With DFT-LDA, we obtain for Mg2TiVIr2Zn2 (Pmn21) (2 + 2 superlattice) an enthalpy of formation of -0.3 eV atom⁻¹.

Calculations on Lu$_{2}$H$_{2}$ClI$_{3}$ (No. 156) with optB88-vdW (remark: doubtful: it includes the strain energy of another functional's geometry) yield an enthalpy of formation of -1.5 eV atom⁻¹.

Calculations on ordered Ta$_{0.5}$Nb$_{1.5}$CoNi (No. 8) (m/n superlattice, m = 2, n = 2) with N12 (remark: doubtful: it includes the strain energy of another functional's geometry) yield an enthalpy of formation of -0.2 eV atom⁻¹.

Calculations on CdHfPd2 (Fm-3m) with PET-MAD-S 1.6 (machine-learned potential) yield an enthalpy of formation of -0.6 eV atom⁻¹.

With r2SCAN-L, we obtain for Cd$_{6}$Zr (No. 225) (remark: doubtful: it includes the strain energy of another functional's geometry) an enthalpy of formation of 0.0 eV atom⁻¹.

Calculations on Al$_{2}$Ni$_{4}$Ir$_{2}$C (No. 123) with PET-OMat-S (machine-learned potential) yield an enthalpy of formation of -0.3 eV atom⁻¹.

Calculations on LaRh2Si2N (I4/mmm) with SCAN (remark: doubtful: it includes the strain energy of another functional's geometry) yield an enthalpy of formation of -1.3 eV atom⁻¹.

Calculations on TiZrHfN (No. 8) (m/n superlattice, m = 1, n = 1) with GGA-PBEsol yield an enthalpy of formation of -1.0 eV atom⁻¹.

Calculations on In$_{2}$RhY (No. 63) with r2SCAN meta-GGA yield an enthalpy of formation of -0.7 eV atom⁻¹.

With r2SCAN-L, we obtain for Ni$_{2}$PtPdGe$_{2}$ (No. 11) (m/n superlattice, m = 2, n = 2) (remark: doubtful: it includes the strain energy of another functional's geometry) an enthalpy of formation of -0.4 eV atom⁻¹.

With r2SCAN meta-GGA, we obtain for ordered Ba$_{0.25}$Sr$_{0.75}$InP (No. 107) an enthalpy of formation of -0.9 eV atom⁻¹.

With r2SCAN meta-GGA, we obtain for InScAg$_{2}$S$_{4}$ (No. 82) (m/n superlattice, m = 1, n = 1) an enthalpy of formation of -0.9 eV atom⁻¹.